1. amorphous InGaZnO4 of low density (5.53 g/cm³), O atom (bonded to 2 In and 1 Zn at 1.91 to 2.19 Å), defect-free, quenched sample 6: LAK on r2SCAN geometries (remark: such values missed their lab check; a learned potential made the glass; the sign means little, as η is near 1) NQCC C_Q for ¹⁷O 1.96 MHz